Calculated properties

SiMe2Cl2 adsorbed on α-cristobalite SiO2(101) with 4.9 single silanols per nm², molecularly adsorbed at 0.61 per nm²
functional: RPBE-D3//r2SCAN+rVV10
remark: the same calculation in r2SCAN+rVV10 missed its lab check
binding energy to the surface (negative if bound): -0.47 eV